DFT results

formula & space group & system & lab value & functional & remark & result \\
\hline
cobalt pyroborate & P-1, #2 & aluminum replacing cobalt (site 2 of 2), 1/8 substitution & - & N12 & doubtful & computed widest DOS gap near the Fermi level E_F 0.265 eV \\
Rb2Po3 & Cc, #9 & neutral polonium monovacancy (site 1 of 3), 30 atoms/cell & - & DFT-HSE06 & doubtful & computed widest DOS gap near the Fermi level E_F 0.220 eV \\
copper germanate & - & two-dimensional structure & - & optPBE-vdW & doubtful & computed widest DOS gap near the Fermi level E_F 0.643 eV \\
In3Al3As2Sb4 & Cm, #8 & tellurium replacing antimony (site 4 of 4), 12.5% Te doping & - & DFT-HSE06 & - & computed widest DOS gap near the Fermi level E_F 0.469 eV; computed highest occupied to lowest unoccupied eigenvalue gap 0.000 eV \\
Ga4P3As & P2221, #17 & germanium replacing arsenic, 1/4 substitution & GaP0.75As0.25 (alloy, F-43m): band gap = 2.12 eV (300 K, indirect, single-crystal epitaxial film, optical measurement) & DFT-HSE06 & - & computed widest DOS gap near the Fermi level E_F 1.710 eV; computed highest occupied to lowest unoccupied eigenvalue gap 0.000 eV \\
cubic antiperovskite K3OI & - & - & - & DFT-HSE06 & - & computed widest DOS gap near the Fermi level E_F 2.388 eV; computed highest occupied to lowest unoccupied eigenvalue gap 2.388 eV \\
Pb7S6Te & R-3m, #166 & bismuth replacing lead (site 1 of 4), 14.3% Bi doping & - & DFT-HSE06 & - & computed widest DOS gap near the Fermi level E_F 0.560 eV; computed highest occupied to lowest unoccupied eigenvalue gap 0.000 eV \\
Rb2Zn3S4 & Ibam & neutral Zn vacancy (site 1 of 2), 36-atom cell & - & DFT-PBEsol & - & computed widest DOS gap near the Fermi level E_F 2.517 eV; computed highest occupied to lowest unoccupied eigenvalue gap 0.000 eV \\